First-principles data

Compound, Symmetry, System, Functional, Remark, Surface energy γ [J m-2], lab value
TaVO5, P21/m, "(010) surface, 7.4 Å film", DFT (LDA), doubtful: it includes the strain energy of another functional's geometry, 0.73, -
hcp Fe, P63/mmc, "(11-20)-oriented surface, 7.3 Å thick layer", EAM (force field), -, 1.71, Fe (Im-3m): mean surface energy = 2 J/m²
Sn2Nb, Fddd, "(010)-oriented surface, 9.8 Å thick layer", DFT (r2SCAN), doubtful: it includes the strain energy of another functional's geometry, 1.18, -
CdSb, Pbca, "(010)-oriented surface, 8.3 Å thick layer", DFT (PBEsol), -, 0.39, -
wurtzite MgO, P63mc, "(11-20)-oriented surface, 8.3 Å thick layer", MACE-MPA-0+D3(BJ) (machine-learned potential), -, 1.72, "MgO (Fm-3m): mean surface energy = 1.04 J/m² (powder, smoke particles, heat of solution)"
Al2Ru, Fm-3m, "(110) surface, 12.2 Å film", DFT (PBE), doubtful: it includes the strain energy of another functional's geometry, 1.45, -
Ru2GeSi, P21, "(001)-oriented surface, 4.8 Å thick layer", DFT (LDA), doubtful: it includes the strain energy of another functional's geometry, 2.43, -
Fe2S3, R-3c, "(0001)-oriented surface, 4.6 Å thick layer", DFT (PBE), doubtful, 0.83, -
fluorite CdF2, -, "(111)-oriented surface, 12.7 Å thick layer", PET-MAD-S 1.6 (machine-learned potential), -, 0.51, -
Al4GeO8, C2/m, "(001)-oriented surface, 7.6 Å thick layer", DFT (PBE), -, 1.28, -
NbAs2, C2/m, "(100)-oriented surface, 8.1 Å thick layer", SevenNet-l3i5 (machine-learned potential), -, 1.15, -
HgMg3STe3, P3m1, "(11-20)-oriented surface, 6.7 Å thick layer", PW91, doubtful: it includes the strain energy of another functional's geometry, 0.29, -
Si2CGe, Pmn21, "(100) surface, 9.7 Å film", DFT (LDA), doubtful: it includes the strain energy of another functional's geometry, 0.80, -
cubic BN, -, "(110)-oriented surface, 7.6 Å thick layer", r2SCAN+rVV10, doubtful: it includes the strain energy of another functional's geometry, 3.29, -
C54 TiSi2, -, "(010)-oriented surface, 8.2 Å thick layer", DFT (PBEsol), -, 2.15, -
Mn2B, I4/mcm, "(101)-oriented surface, 4.8 Å thick layer", BLYP, doubtful: it includes the strain energy of another functional's geometry, 2.87, -